Calculated properties

Fe2MnNi3B6 in Amm2 | DFT (PBEsol) | formation energy: -0.41 eV per atom